RhRu$_{3}$ in Imm2, (100) surface plane, film 6.7 angstroms in thickness by r²SCAN+SOC => N(E) within ~0.2 eV of E$_{F}$ 1.231 states/eV per atom
AlGa$_{4}$AsSb$_{4}$ in Cm, neutral Sb on the Ga site ($\mathrm{Sb_{Ga}}$) (site 2 of 4), supercell size: 30 atoms by HSE12s => theoretical largest E$_{g}$ near the Fermi energy 0.438 eV